DFT results

crystal; symmetry; theory; remark; E_mix (ref. PbSnSeTe and PbSnSTe, both Pmm2) [meV per atom]
orthorhombic Pb2 S1 Se1 Sn2 Te2; No. 25; SG4; doubtful: the cell and its end members may not have kept one structure; 6.943